Compound	Space group	Functional	Result
orthorhombic Cu₂AuGe	Pnma, #62	r2SCAN	reflectivity (450 nm) 60 %; reflectivity (550 nm) 64 %; reflectivity (633 nm) 67 %; reflectivity (650 nm) 68 %
AgSb6Te10	R-3m	r2SCAN+rVV10	ε2 at 3 eV excluding the intraband (Drude) term 19; ε2 at 5 eV excluding the intraband (Drude) term 2.8